First-principles data

Compound & Symmetry & Theory & Remark & Enthalpy of formation [eV per atom] \\
\hline
Mn6RuPtN2 & #123 & GGA-PBEsol & doubtful & -0.30 \\
ordered PbZr0.5Ti0.5O3 & #160 & WC & - & -2.55 \\